| compound | symmetry | case | theory | remark | result |
|---|---|---|---|---|---|
| IGZO | P2/m | nitrogen interstitial defect ($\mathrm{N_{i}}$), ordered cation arrangement, net magnetization 0 μB (q = +3), 1 μB (q = +2) | HISS | an unsure charge correction; this method missed its lab check | (+2/+3) charge transition level above the VBM 1.36 eV; (+2/+3) charge transition level below the CBM 2.69 eV |
| amorphous SiO$_2$ with 4.1 OH per 100 Å² of surface | - | reaction Mo(CO)6 → Mo(CO)5* + CO at a full inhibitor layer of trimethoxy(phenyl)silane (bound by SiPh(OMe)3 + H* → SiC8H11O2* + CH4O; 2.1 per nm²), less one molecule per cell,, lateral cell area: 1.45 nm² | rev-vdW-DF2//r2SCAN+rVV10 | not checked against measurements; one patch of a glass that a learned potential made; the reference layer relaxed to a lower form; the slab has a lower form | apparent activation energy relative to the separated reactants 0.66 eV; activation barrier relative to the adsorbed state 1.32 eV; change in transition-state energy on inhibition, inhibited minus uninhibited, most favourable site on each surface 0.14 eV; E(adsorbed products) − E(separated reactants) 0.27 eV; ΔE, separated reactants → separated products 0.38 eV |